DFT results

crystal & system & method & remark & result \\
\hline
reaction Ru(cymene)(chd)* → Ru(chd)* + cymene* on Ru(10-15) precovered with 5.9 NH per nm² & 1.69 nm² cell, chd: 1,3-cyclohexadiene, cymene: p-cymene & RPBE//rev-vdW-DF2 & the barrier may be far too high, as the path may not begin at the reactant's lowest pose; the layer rearranges into a higher form than its reference, and a lower one may exist; the search may have missed a lower arrangement of the layer & transition-state energy referenced to the vapour-phase reactant 2.56 eV \\
surface reaction SiH3N(CH3)2(a) → N(CH3)2(a) + SiH3(a) on Si-terminated NbSi2(10-12) with F preadsorbed at 16.3 atoms nm⁻² & cell cross-section 1.53 nm^2 & optB88-vdW//rev-vdW-DF2 & the same calculation in rev-vdW-DF2 missed its lab check on clean surfaces' barriers; the layer has a lower arrangement that the search missed; a structure isn't fully relaxed; the surface itself rearranges; the layer rearranges into a higher form than its reference, and a lower one may exist; may include a further rebuilding of the surface; the barrier may be too low, as DFT didn't follow the whole path & transition-state energy referenced to the vapour-phase reactant 1.68 eV \\
reaction MoH2Cp2* → MoH2(cyclo[CCHCHCHCH])(Cp)* + H* on Si-terminated tetragonal MoSi2(112) precovered with 4.8 I per nm² & cell cross-section 1.65 nm^2 & RPBE//rev-vdW-DF2 & the surface itself rearranges; the layer rearranges into a higher form than its reference, and a lower one may exist; any barrier to entering the layer is left out & transition-state energy referenced to the vapour-phase reactant 3.08 eV \\
reaction Co(iPr-amd)2* → Co(iPr-amd)* + iPr-amd* on Co/Si-terminated CoSi(100) precovered with 14.1 Si per nm² & 1.56 nm² cell, iPr-amd: N,N'-diisopropylacetamidinate & RPBE//rev-vdW-DF2 & the barrier may be far too high, as the path may not begin at the reactant's lowest pose; the path may rise further; only an estimate, as no saddle converged; may be bound too weakly, as this method favours another spin & transition-state energy referenced to the vapour-phase reactant 0.96 eV \\
HCOOH* dissociation to COOH* + H* on CH2CHCH2/Mo(321) with 2.7 CH2CHCH2 species/nm² & cell cross-section 1.11 nm^2 & RPBE//rev-vdW-DF2 & the barrier may be too high, as the path starts above the reactants' lowest state; any barrier to entering the layer is left out & transition-state energy referenced to the vapour-phase reactant 0.09 eV \\
step cyclo[C(CH3)(SiCl3)CHCHCHCH]* → (C5H4CH3)* + SiCl3* on Si-terminated HfSi(210) (axes b < c < a) & - & RPBE//rev-vdW-DF2 & - & transition-state energy referenced to the vapour-phase reactant 1.53 eV \\
HCOOH* dissociation to COOH* + H* on CO/Ir(211) with 9.1 CO species/nm² & cell cross-section 1.09 nm^2 & rev-vdW-DF2 & this method missed its lab check on clean surfaces' barriers; any barrier to entering the layer is left out & transition-state energy referenced to the vapour-phase reactant 0.13 eV \\
the reaction Ti(N(CH3)2)2Cl2* → Ti(N(CH3)2)2Cl* + Cl* on Al-terminated γ-TiAl(110) precovered with 7.3 Cl per nm² & 1.37 nm² cell & optB88-vdW//rev-vdW-DF2 & the same calculation in rev-vdW-DF2 missed its lab check on clean surfaces' barriers; the layer has a lower arrangement that the search missed; the saddle has no imaginary mode on a rigid slab; the surface itself rearranges; counts from the reactant's rearranged layer; the top may be too high, as its layer is in a higher form than the reactant's; the search may have missed a lower arrangement of the layer; may include a further rebuilding of the surface; the layer is metastable; any barrier to entering the layer is left out & transition-state energy referenced to the vapour-phase reactant -0.41 eV \\
the reaction Rh(acac)3* → Rh(CH3C(O)CHC(CH2)O)(acac)2* + H* on Rh(211) precovered with 0.6 CH3 per nm² & 1.78 nm² cell, acac: acetylacetonate & rev-vdW-DF2 & this method missed its lab check on clean surfaces' barriers; any barrier to entering the layer is left out & transition-state energy referenced to the vapour-phase reactant -2.38 eV \\
SiCl2* → SiCl* + Cl* on N-precovered, Si-terminated Mo3Si(110) (14.8 N/nm²) & cell cross-section 1.35 nm^2 & RPBE//rev-vdW-DF2 & the layer has a lower arrangement that the search missed; the surface itself rearranges; may include a further rebuilding of the surface; any barrier to entering the layer is left out & transition-state energy referenced to the vapour-phase reactant -0.77 eV \\
HCl* → Cl* + H* step on Si-terminated PtSi(011) (axis convention b < a < c) carrying a preadsorbed fluorine density of 10.1 per nm² & cell cross-section 1.58 nm^2 & RPBE//rev-vdW-DF2 & the layer has a lower arrangement that the search missed; the barrier may be far too high, as the path may not begin at the reactant's lowest pose; the surface itself rearranges; counts from the reactant's rearranged layer; the top may be too high, as its layer is in a higher form than the reactant's; may include a further rebuilding of the surface; the saddle is mainly another motion than the bond's breaking & transition-state energy referenced to the vapour-phase reactant 1.02 eV; transition-state energy relative to that on the clean surface, both referenced to the gas phase 0.82 eV \\
the reaction Si3H8* → SiH3SiHSiH3* + H* on Si-terminated C54-TiSi2(111) precovered with 3.7 N(CH3)2 per nm² & 1.36 nm² cell & r2SCAN+rVV10//rev-vdW-DF2 & the same calculation in rev-vdW-DF2 missed its lab check on clean surfaces' barriers; the layer rearranges into a higher form than its reference, and a lower one may exist; any barrier to entering the layer is left out & transition-state energy referenced to the vapour-phase reactant 0.13 eV \\